Simulation summary

[DFT-r2SCAN] ordered Sn₀.₁₂₅Ge₀.₁₂₅Si₀.₇₅ (Amm2), neutral Ge vacancy, 64-atom supercell, referenced to the pure elements (remark: doubtful): formation enthalpy = 3.55 eV
[DFT-r2SCAN] AgVF₆ (R3̄), neutral F vacancy, 32 atoms per supercell: total magnetic moment per cell = 1 μ_B, maximum local spin moment = 0.771 μ_B
[DFT-HSE06] Nb₂MoRu (Fm3̄m), Pb dopant on a Mo site, 1 out of 8: density of electronic states g(E) within roughly 0.4 eV on either side of the Fermi level = 0.423 states/eV per atom
[optB88-vdW] magnesium germanium phosphide (I4̄2d), As dopant on a Mg site, 1 out of 8 (remark: doubtful: it includes the strain energy of another functional's geometry): ΔE_sub = 3.07 eV
[MACE-MPA-0 (machine-learned potential)] Ti₃NbFe₂(110) slab (P4/mmm), thickness t = 8.3 Å: E_surf = 2.06 J/m^2
[r2SCAN-L] HfIrAl₅ (P4/mmm), neutral Hf on the Ir site, 56-atom supercell, referenced to the pure elements (remark: doubtful: it includes the strain energy of another functional's geometry): formation enthalpy = 4.96 eV
[DFT-PBEsol] TiTcCoSn(110) slab (F4̄3m), thickness t = 6.5 Å: workfunction = 4.47 eV
[DFT-r2SCAN] TiMo₅Al₂ (P4̄m2), Ge dopant on an Al site, 1 out of 8: density of electronic states g(E) within roughly 0.4 eV on either side of the Fermi level = 0.548 states/eV per atom
[DFT-HSE06] NbFeIrAl(110) slab (F4̄3m), thickness t = 6.4 Å (remark: doubtful: it includes the strain energy of another functional's geometry): E_surf = 1.81 J/m^2
[DFT-r2SCAN] CsKScInO₄ (P1̄) (remark: doubtful): directionally averaged hole effective mass (harmonic mean) = 1.192 m_0
[DFT-PBEsol] NbCoCuIn (F4̄3m), Ga dopant on a Co site, 1 out of 8 (remark: doubtful): ΔE_sub = 1.26 eV
[SCAN+rVV10] TiMo3 (Fm-3m), (110) surface, 11.0 Å film (remark: doubtful: it includes the strain energy of another functional's geometry): E_surf = 2.95 J/m^2
[DFT-PBEsol] NbIr(101) slab (P4/mmm), thickness t = 9.1 Å (remark: doubtful: the cells may differ in a second way, such as a distortion that only some of them made, so their differences needn't come from the stated change): workfunction = 4.71 eV
[DFT-r2SCAN] Co₅Ge₃ (P6₃/mcm), Al dopant on a Ge site, 1 out of 12: lattice constant a = 6.883 angstrom, cell length c = 4.745 angstrom, average distance from the dopant site to its 9 nearest neighbors = 2.446 angstrom, relative change in volume per atom = 0.039 %
[DFT-HSE06] VMoN₂(112̄0) slab (P6̄m2), thickness t = 5.6 Å: density of electronic states g(E) within roughly 0.2 eV on either side of the Fermi level = 0.388 states/eV per atom
[DFT (LDA)] Co₃Ni (Pmmn) (remark: doubtful: it includes the strain energy of another functional's geometry): ΔE_f = 0.01 eV atom⁻¹
[DFT-r2SCAN] Ba2Pd3AuSn4 (P-4m2): lattice constant a = 4.782 angstrom, cell length c = 10.88 angstrom
[GW (G0W0@r2SCAN)] ScCr₂AlS₆ (R3), neutral Al on the Cr site (site 2 of 2), 30 atoms per supercell: calculated widest band gap in the vicinity of the Fermi level = 2.201 eV, calculated energy of the lowest unoccupied state relative to the highest occupied state = 2.201 eV
[DFT-r2SCAN] YIn₃N₄ (Pm3̄m), neutral In vacancy, 32-atom supercell, referenced to the pure elements: formation enthalpy = 4.24 eV
[SOGGA] In₅AlAs₂Sb₄ (P1), neutral Sb vacancy (site 4 of 4), 36-atom supercell, referenced to the pure elements (remark: doubtful: it includes the strain energy of another functional's geometry): formation enthalpy = 2.64 eV
[DFT-r2SCAN] ordered Hf₂BiAs₀.₅P₀.₅ (P3̄m1), neutral Hf vacancy (next to 3 P), 32 atoms per supercell: density of electronic states g(E) within roughly 0.4 eV on either side of the Fermi level = 0.422 states/eV per atom
[DFT-HSE06] MgLaSn(100) slab (P4/nmm), thickness t = 18.4 Å: calculated band gap = 0.00 eV
[DD-r2SCANH] Sc₃AlO₆ (Cmc2₁), Cl dopant on an O site (site 2 of 4), 1 out of 24: calculated widest band gap in the vicinity of the Fermi level = 5.687 eV, calculated energy of the lowest unoccupied state relative to the highest occupied state = 0.816 eV, total magnetic moment per cell = 1 μ_B, maximum local spin moment = 0.190 μ_B
[rVV10] SnPtS₂Se₂ (Cm) (remark: doubtful: the gap is so narrow that the bands may be inverted): directionally averaged hole effective mass (harmonic mean) = 0.372 m_0
[DFT-PBEsol] MnFe₃Co₂(010) slab (Cmmm), thickness t = 6.0 Å: calculated band gap = 0.00 eV
[DFT-HSE06] La₆NO₅ (C2/m): density of electronic states g(E) within roughly 0.4 eV on either side of the Fermi level = 0.334 states/eV per atom
[DFT-r2SCAN] Pb5S3SeTe (Imm2), (100) surface, 6.4 Å film: mean nearest-neighbour (NN) spacing = 2.904 angstrom, geometric slab thickness excluding atomic radii = 4.642 angstrom, shortest interatomic contact = 2.798 angstrom
[DFT (LDA)] SrAl2S4 (I422): calculated band gap = 3.62 eV
[DFT-r2SCAN] Tl6SBr4 (P4/mnc), neutral S vacancy, 44-atom cell: average outward displacement of the defect's nearest neighbors = -0.216 angstrom, greatest distance moved by any host atom = 0.286 angstrom
[DFT-r2SCAN] Sc₃IrO (Cmcm): lattice constant a = 3.301 angstrom, lattice constant b = 11.52 angstrom, cell length c = 8.477 angstrom
[OFR2] ScB4 (P4/mbm): density of electronic states g(E) within roughly 0.4 eV on either side of the Fermi level = 0.135 states/eV per atom
[DFT-r2SCAN] La₃Rh₂PtSn₃(101̄0) slab (P6̄2m), thickness t = 12.9 Å: mean nearest-neighbour (NN) spacing = 2.848 angstrom, geometric slab thickness excluding atomic radii = 11.66 angstrom, shortest interatomic contact = 2.678 angstrom